Within r²SCAN, neutral Mn on the Pt site (MnPt) in tetragonal Cu2 Mn1 Pt1 (space group P4/mmm, tetragonal) (32 atoms per supercell) is found to have a DOS near E_F (about ±0.4 eV) of 0.298 states/eV per atom, a spin polarisation of the electronic states near the Fermi level of -22.67 %, a total spin moment m_s of the cell of 40.36 μB and a largest atomic spin magnetic moment of 4.154 μB. Within SCAN+rVV10, a Mo-for-Ti substitution (MoTi) in orthorhombic BaTiO3 (1/8 substitution) is found to have a total spin moment m_s of the cell of 2 μB and a largest atomic spin magnetic moment of 1.387 μB. Within r²SCAN+rVV10, a neutral Cu vacancy (VCu) (next to 8 Al, 5 Cu and 1 Mn) in tetragonal Al4 Cu3 Mn1 (space group P4/mmm, tetragonal) (32-atom host supercell, chemical potentials taken from the elemental phases) (remark: doubtful: it includes the strain energy of another functional's geometry) is found to have an E_f of 0.30 eV. Within HISS, orthorhombic Sb4 Se3 Te3 (space group Immm, orthorhombic) is found to have a DOS near E_F (about ±0.2 eV) of 0.466 states/eV per atom.